First-principles data

r²SCAN+rVV10 run on H-terminated Ge(111) surface, one H atop each top Ge atom, after Br substitution of 2.4 H nm⁻², 1.25 nm² cell (remark: from a provisional projection) finished: baseline mean ICOHP per surviving Ge–Ge back bond, prior to modification, surface Ge that goes on to bond 1 added Br = -5.29 eV, avg. ICOHP (Ge–Ge back bonds, intact), after modification, surface Ge bound to 1 added Br = -5.27 eV